r²SCAN ΔSCF on r²SCAN+rVV10 geometries run on bare (111)-oriented aluminum surface, Hf atom (bonded to 4 Cl, and to 3 Al of the surface) of intact adsorbed HfCl4, adsorbed at a surface density of 0.91 × 10¹⁴ per cm² (remark: not checked against measurements; less sure for a transition metal in a compound) finished: Hf 4f7/2 CLS relative to Hf coordinated to 4 Cl in an isolated HfCl4 molecule, with the pre-adsorption surface work function added = -4.30 eV, initial-state component of the Hf 4f7/2 XPS chemical shift with respect to Hf coordinated by 4 Cl in gaseous HfCl4, after addition of the adsorbate-free substrate's work function = -1.09 eV, Hf 4f7/2 binding-energy shift due to final-state effects, relative to hafnium bonded to 4 chlorine atoms in gaseous HfCl4, after adding the work function of the surface without adsorbates = -3.21 eV
r²SCAN ΔSCF on r²SCAN+rVV10 geometries run on a-HfO2 functionalized with OH at 6.7 groups/nm², Hf atom (bonded to 4 O, and to 3 O of the surface) of intact adsorbed Hf(OMe)4, adsorbed at a surface density of 0.84 × 10¹⁴ per cm² (remark: its lab check passed, but had no case like this; one small patch, and a learned potential made the glass; less sure for a transition metal in a compound) finished: Hf 4f7/2 chemical shift referenced to the substrate's own Hf 4f7/2 line = 0.75 eV, Hf 4f7/2 CLS in the initial-state approximation, relative to the substrate peak = 0.68 eV, relaxation contribution to the Hf 4f7/2 chemical shift with respect to the substrate peak = 0.07 eV
PBEsol ΔSCF on r²SCAN+rVV10 geometries run on Ru(0001) with one hcp-bound O atom per four top-layer Ru atoms (2×2 periodicity), Hf atom (bonded to H and 12 C) of intact adsorbed HfCp2Me2, adsorbed at a surface density of 0.99 × 10¹⁴ per cm² (remark: not checked against measurements; at best metastable, as a reacted form is lower; less sure for a transition metal in a compound) finished: core-level Hf 4f7/2 binding-energy shift (relative to Hf bonded to 12 C in gaseous HfCp2Me2, after adding the adsorbate-free surface's work function) = 0.17 eV
PBEsol ΔSCF on r²SCAN+rVV10 geometries run on gaseous tetramethoxohafnium (Hf(OMe)4), Hf atom (bonded to 4 O), free molecule (remark: its lab check passed, but lacked some of these elements; less sure for a transition metal in a compound) finished: ΔEB(Hf 4f7/2) relative to Hf bound to 4 Cl in HfCl4(g) = -2.69 eV